Computed values

With r²SCAN, we obtain for RuMn3C (P-4m2, #115) a theoretical density of 7.75 g/cc, an energy above the lowest-energy combination of other phases of 148 meV/atom, a cohesive energy of the solid of 4.69 eV/atom and a DOS at E_F of 0.84 per eV per atom. With r²SCAN+U, we obtain for CrFeLi2O4 (Pmm2, #25) a theoretical density of 4.33 g/cc and an energy above the lowest-energy combination of other phases of 33 meV/atom.